Calculated properties

Crystal  Symmetry  System  Theory  Remark  Electron affinity [eV]
W₂SeTe₃  P2/m, No. 10  2D slab, 2 monolayers  r2SCAN  -  3.53
HgCdS₂  I4̄2d, No. 122  (110) facet, t_film = 8.3 Å  PBEsol  -  4.62
PbSbO₂I  P2₁/m, No. 11  (110) facet, t_film = 11.0 Å  HSEsol  -  3.31
YClBr2  C2/m  sheet, 1 layer  HISS  -  2.92
Ra₂Si  Fm3̄m, No. 225  (111) facet, t_film = 9.3 Å  HLE17  -  1.98
CdNaSbS₃  C2/c, No. 15  (110) facet, t_film = 8.5 Å  HSE06  -  3.95
Sn₂Pb₃Se₂Te₃  R3m, No. 160  (112̄0) facet, t_film = 8.8 Å  HSE06  -  3.56
AlB₂P₂As  C2, No. 5  (100) facet, t_film = 15.4 Å  r²SCAN+SOC  -  4.31
FrCrSe2  R-3m  (11-20) surface, 7.7 Å film  PBEsol  -  2.83
Zn₂Hg₂CdSe₅  Imm2, No. 44  (100) facet, t_film = 4.2 Å  r2SCAN  -  3.84
ZnCdBeTe₃  P3m1, No. 156  (112̄0) facet, t_film = 8.5 Å  mBEEF  -  3.46
Mg2Cd3S3Te2  R3m  (11-20) surface, 6.4 Å film  PBEsol  -  3.77
SrZn2F6  C2/m  (010) surface, 8.0 Å film  HISS  -  1.96
TiZrHf₃Se₁₀  -  2D slab  optPBE-vdW  -  5.43
Mg₂CaP₂O₈  P3̄, No. 147  (101̄1) facet, t_film = 11.5 Å  HSE06  -  1.64
GaNaSi  P6₃/mmc, No. 194  (112̄0) facet, t_film = 4.1 Å  r²SCAN+D3(BJ)  -  2.57
PtTe₂  C2/m, No. 12  2D slab, 1-layer-thick film  LDA  -  4.37
ZnCdS₂  Pna2₁, No. 33  (010) facet, t_film = 11.9 Å  vdW-DF2  -  4.61
LaPtSbO6  P312  (11-20) surface, 7.9 Å film  PBEsol  -  5.26
BiSbTe₃  P2₁/m, No. 11  2D slab, 1-layer-thick film  LDA  -  4.66
Bi₂PoSe₂  R3m, No. 160  2D slab, 2 monolayers  optB86b-vdW  doubtful  5.88
Mo₂SSe₂Te  Cm, No. 8  2D slab, 1-layer-thick film  r²SCAN+D3(BJ)  doubtful  3.66
Ti₃ZrTe₈  -  2D slab  HSE06  doubtful  4.73
SnPb₃Se₄  -  slab cut parallel to the (110) plane, ~12 Å thick ({100} of the parent cubic lattice), outermost Sn replaced by Zn  r2SCAN  -  3.36
Ga₄InSb₅  I4̄, No. 82  (100) facet, t_film = 9.8 Å  r2SCAN  -  3.99
SnCdPbS₃  P3m1, No. 156  (112̄0) facet, t_film = 8.1 Å  sX-LDA  -  3.41
GaInAg₂Te₄  I4̄2m, No. 121  (100) facet, t_film = 6.3 Å  HSE06  -  3.63
BiPtCuS₃  P2₁2₁2₁, No. 19  (001) facet, t_film = 6.2 Å  HSE06  -  4.07
Pt₂HfS₆  R3̄, No. 148  2D slab, 2 monolayers  optB88-vdW  -  4.82
Ge  P4₃2₁2, No. 96  (100) facet, d_slab = 5.9 Å, hydrogen termination  HSE06  -  3.49
NiNaO₆I  P312, No. 149  (112̄0) facet, t_film = 9.9 Å  HISS  -  6.10
Tl₂PdF₆  Fm3̄m, No. 225  (110) facet, t_film = 6.0 Å  PBEsol  -  5.42